{"formula": "⅓ CN + ⅓ NC + ⅓ P on the C face of 3C-SiC(111) at +2% strain", "xc": "VASP (PBE)", "grafting energy [eV per site]": 0.463, "IE [eV]": 9.79, "vacuum level relative to the conduction band minimum [eV]": 8.56}
{"formula": "Cl on Si(111)", "xc": "PBEsol", "grafting energy [eV per site]": -0.599}
{"formula": "⅔ CH3 + ⅓ Br on Si(111) at −3% strain", "xc": "Our DFT code (LDA)", "grafting energy [eV per site]": -0.143}
{"formula": "mixed F/H-terminated (111) diamond (F:H = 2:1)", "xc": "Our DFT code (LDA)", "grafting energy [eV per site]": 0.627, "IE [eV]": 6.73, "vacuum level relative to the conduction band minimum [eV]": 2.60}